First-principles data

| compound | symmetry | system | method | remark | result |
|---|---|---|---|---|---|
| Au6AgIn3 | P21/m | - | HSE06 hybrid DFT | - | density of states within about 0.4 eV of the Fermi level 0.252 states/eV per atom |
| hexagonal WSTe | P-6m2, no. 187 | neutral S-on-W antisite defect (next to 6 S), vs. pure elements, 24 atoms/cell | DFT-LDA | doubtful: it includes the strain energy of another functional's geometry | defect formation energy 4.25 eV |
| Nb2Pt3S8Se2 | P-3m1 | Bi substituting for Se, 1 in 6 | OFR2 | doubtful: it includes the strain energy of another functional's geometry | substitution energy 0.80 eV |
| ZrTa2MoS8 | Pmm2 | neutral Mo-on-Ta antisite (site 1 of 2), 24-atom cell | r2SCAN meta-GGA | doubtful: the cells may be in different spin or electronic states, so their differences needn't come from the stated change | density of states within about 0.4 eV of the Fermi level 0.287 states/eV per atom |
| monoclinic Rb<sub>2</sub>H<sub>2</sub>Te | C2/c, no. 15 | - | PET-OMAD-S (machine-learned potential) | - | volume 29.6 Å³ per atom |
| Ge9C | R3m | - | DFT-LDA | doubtful: it includes the strain energy of another functional's geometry | energy of formation 0.30 eV per atom |
| Mg2Zr3Pd3 | P63/mcm | neutral Pd vacancy, 32-atom cell, from the pure elements | DFT (PBEsol) | - | defect formation energy 2.60 eV |
| tetragonal Nb<sub>2</sub>Ge | I4/mcm, no. 140 | neutral N in an interstitial position, 24-atom simulation cell | r2SCAN meta-GGA | - | density of states within about 0.4 eV of the Fermi level 0.607 states/eV per atom |
| (11-20)-oriented trigonal TiNbMo surface | P3m1, no. 156 | 11.2 Å thick layer | DFT (PBEsol) | - | surface energy 2.42 J/m² |
| orthorhombic Ba<sub>2</sub>Ga<sub>3</sub>Sn<sub>5</sub> | C222, no. 21 | Al dopant on a Sn site (site 1 of 4), substituted fraction x = 1/15 | HSE06 hybrid DFT | - | substitution energy 0.22 eV |
| (100)-oriented tetragonal Mn<sub>2</sub>FeCo surface | I4/mmm, no. 139 | 5.2 Å thick layer | HSE06 hybrid DFT | doubtful | work function 3.71 eV |
| tetragonal MoFeNi<sub>14</sub> | P4/mmm, no. 123 | - | r2SCAN meta-GGA | - | density of states within about 0.4 eV of the Fermi level 1.002 states/eV per atom; spin polarisation near the Fermi level -56.92 %; largest spin moment on one atom 3.297 μB |
| Au3In2Sn | P21/m | (010) surface, 5.8 Å film | rev-vdW-DF2 | - | density of states within about 0.2 eV of the Fermi level 0.379 states/eV per atom |
| orthorhombic LaY<sub>3</sub>Sb<sub>3</sub>Bi | Immm, no. 71 | - | r2SCAN meta-GGA | - | energy of formation -1.36 eV per atom |
| rhombohedral SrMo<sub>15</sub> | R-3m, no. 166 | pair in the close arrangement | PET-OMat-S (machine-learned potential) | - | interaction energy of the pair (negative for attraction) -0.792 eV |
| (110)-oriented cubic Ba<sub>2</sub>IrO<sub>6</sub> surface | Fm-3m, no. 225 | 11.4 Å thick layer | HSE06 hybrid DFT | doubtful: it includes the strain energy of another functional's geometry | surface energy 0.31 J/m² |
| GdVO4 | I41/amd | Zr substituting for V, 16.7% Zr | r2SCAN meta-GGA | - | net spin moment of the cell 41 μB; largest spin moment on one atom 6.938 μB |
| (11-20)-oriented rhombohedral SrPdGa<sub>2</sub> surface | R-3m, no. 166 | 10.8 Å thick layer | SevenNet-0 (machine-learned potential) | - | surface energy 0.73 J/m² |
| CuAgGeS3 | P1 | - | BEEF-vdW | doubtful: it includes the strain energy of another functional's geometry | energy of mixing from Cu2GeS3 and Ag2GeS3 in the Imm2 structure 0.139 meV/atom |
| trigonal Na<sub>6</sub>OTe<sub>2</sub> | P-3m1, no. 164 | - | DFT (PBEsol) | - | energy of formation -1.00 eV per atom |
| (100)-oriented tetragonal Ir<sub>3</sub>RhAl<sub>4</sub> surface | I4/mmm, no. 139 | 4.2 Å thick layer | PBEsol+DMFT | - | largest lasting moment of a d shell in the paramagnet 0.080 μB; largest instantaneous moment of a d shell 1.118 μB; mass enhancement of the quasiparticles 1.029 |
| rhombohedral In<sub>6</sub>GaN<sub>2</sub>As<sub>5</sub> | R3m, no. 160 | neutral Ga self-interstitial, 42-atom simulation cell | r2SCAN meta-GGA | - | largest shift of a host atom 1.882 Å |
| trigonal Mg<sub>2</sub>CdZn<sub>5</sub>O<sub>8</sub> | P3m1, no. 156 | neutral missing Zn atom (site 1 of 5), vs. pure elements, 64 atoms/cell | r²SCAN-L | doubtful: it includes the strain energy of another functional's geometry | defect formation energy 5.79 eV |
| tetragonal Sc<sub>4</sub>CoNi<sub>3</sub> | P4/mmm, no. 123 | - | DFT (PBEsol) | - | lattice constant a 3.108 Å; lattice constant c 12.48 Å; density 5.716 g/cm³; mean distance to the nearest neighbour 2.689 Å; shortest distance between two atoms 2.675 Å |